First-principles data

We ran DFT (r2SCAN) on PaNiSi (space group P-6m2, hexagonal) and found that its volume is 17.6 Å³ per atom.